Simulation summary

At the PET-OMat-S (machine-learned potential) level, F8Mn3Zn (#111) shows a VRH shear modulus G of 20.18 GPa, a Hill Young's modulus EH of 56.17 GPa, a second-order elastic constant C11 of 141.1 GPa, a second-order elastic constant C12 of 59.35 GPa, a second-order elastic constant C13 of 60.11 GPa and a second-order elastic constant C33 of 139.2 GPa.
At the PET-MAD-S 1.6 (machine-learned potential) level, O7SeZn4 (#216) (constrained to the Zn4TeO7 lattice) shows a VRH shear modulus G of 35.80 GPa, a Hill Young's modulus EH of 95.78 GPa, a second-order elastic constant C11 of 120.0 GPa, a second-order elastic constant C12 of 87.63 GPa, a second-order elastic constant C44 of 60.43 GPa and a Poisson's ratio (Voigt–Reuss–Hill average) of 0.338.